First-principles data

r2SCAN meta-GGA gives an In atom (bonded to 5 O and 1 H; to 6 O without the defect; 2.30 Å from the defect) at an O vacancy holding two H (charge +2; as one H on metal and a hydroxyl; the missing O was bonded to 2 In and 2 Ga; nearest metals Ga at 1.9 Å, In at 2.2 Å, In at 2.3 Å, Ga at 3.3 Å and Ga at 3.5 Å) in amorphous In-Ga mixed oxide with a molar In-to-Ga ratio of 2:1 (remark: such values missed their lab check, which had only other elements; a learned potential made the glass) an indium-115 quadrupolar coupling C_Q of 365 MHz and an asymmetry ηQ of the quadrupole coupling tensor of 0.76.